First-principles data

Calculations on bcc tantalum with LAK yield a bulk modulus of 192 GPa. In experiments on it, the bulk modulus is 192 GPa (bcc, single crystal, 300 K, adiabatic).
With PET-OMat-S (machine-learned potential), we obtain for Ta3Te5Se (space group Cm, monoclinic) a bulk modulus of 49 GPa.
With DFT-LDA, we obtain for AlIn2YN4 (space group P2/m, monoclinic) a bulk modulus of 183 GPa.
Calculations on GeSi3 (space group P-4m2, tetragonal) with PET-OMAD-S (machine-learned potential) yield a bulk modulus of 82 GPa.
With MACE-MPA-0 (machine-learned potential), we obtain for Pt3CoSi8 (space group Cmmm, orthorhombic) a bulk modulus of 151 GPa.
Calculations on CdMgTe2 (space group I-42d, tetragonal) with GGA-PBEsol yield a bulk modulus of 39 GPa.
Calculations on GaInSc2O6 (space group R3, rhombohedral) with MACE-MPA-0 (machine-learned potential) yield a bulk modulus of 162 GPa.
Calculations on rhombohedral germanium telluride with DFT-LDA yield a bulk modulus of 48 GPa. In the lab, it shows a bulk modulus of 49.9 GPa.